DFT-HSE06 run on VMo3Se5Te3 (space group P3m1) finished: computed bandgap = 0.00 eV
DFT-r2SCAN run on Au4B (space group R-3m), -1.6% biaxial strain in the (0001) plane finished: computed bandgap = 0.00 eV
DFT-r2SCAN run on Sn4Pt4PdNi3 (space group Cm) finished: computed bandgap = 0.00 eV
DFT-PBEsol run on Al6Zn4TiHf (space group I-42m) finished: computed bandgap = 0.00 eV
DFT-HSE06 run on Sc3SbIn2F14 (space group Imm2), at p = 15 GPa finished: computed bandgap = 4.41 eV
HSE12s run on ZrCd6O8 (space group Fm-3m), at p = 2 GPa finished: computed bandgap = 1.90 eV
DFT-HSE06 run on SnHg3Se4 (space group I-42m), +1% uniaxial strain along [100] finished: computed bandgap = 0.74 eV
DFT-r2SCAN run on Co2IrTi3 (space group P-3m1), +3% [1-100] uniaxial strain finished: computed bandgap = 0.00 eV
DFT-HSE06 run on cubic perovskite NbSrO3 (space group Pm-3m), at p = 10 GPa finished: computed bandgap = 0.00 eV
PBEsol+DMFT run on MnP-type VS, -1.6% [100] uniaxial strain finished: computed bandgap = 0.00 eV
WC run on VBaI4 (space group P2/m), ↑↑↓ spin order finished: computed bandgap = 0.99 eV
DFT-PBEsol run on LuSe2 (space group Pmmn), -1.5% [100] uniaxial strain finished: computed bandgap = 0.00 eV